Computed values

crystal  functional  closest Mo-Mo approach [angstrom]
Σ49 (9-14)[11-2] symmetric tilt grain boundary in bcc Mo  r2SCAN  2.41